First-principles data

r²SCAN gives CrCmS3 [Pnma] a maximum spin moment within an atomic sphere of 6.75 μB and an energy of the lowest competing magnetic order relative to the lowest altermagnetic order of -0.9 meV per magnetic atom.